Calculated properties

With SevenNet-0 (machine-learned potential), we obtain for Ca2MgTeS2 (Immm, No. 71) (remark: doubtful: the cell and its end members may not have kept one structure) an excess enthalpy over a mechanical mixture of Immm Ca2MgS3 and Immm Ca2MgTe3 of 64.73 meV per atom.